Simulation summary

rhombohedral In$_{3}$GaAsSb$_{3}$ in R3m, rhombohedral, (10$\bar{1}$0)-plane biaxial strain: +0.8% by PET-OMat-S (machine-learned potential) -> energy relative to the unstrained cell 0.899 meV/atom, mean in-plane stress, positive in tension 0.559 GPa
tetragonal Ni$_{5}$Ag$_{2}$Sb in I4/mmm, tetragonal by r2SCAN -> formation energy 0.09 eV/atom